When ordered Al0.75In0.25Se in Pm-3m (+1.6% uniaxial strain parallel to [110]) is calculated with HSE06 hybrid DFT, the atomic volume is 21.5 Å³/atom.

When Mg2SiGeAs4 in I-4 is calculated with HSE06 hybrid DFT, the atomic volume is 24.0 Å³/atom.